First-principles data

formula, space group, theory, remark, effective mass of electrons [mₑ]
SrSnP₂O₈, "P3̄, #147", DFT-PBEsol, doubtful, 0.60